Calculated properties

Compound  Symmetry  System  Functional  Result
CeCu2Ge2  I4/mmm  (100) surface, 8.2 Å film  PBEsol  magnetization M 0.1 Bohr magnetons per atom
4H-silicon carbide  P63mc, #186  (10-10) surface, 5.3 Å film, hydrogen-capped  LDA  valence band maximum below the vacuum level 5.3 eV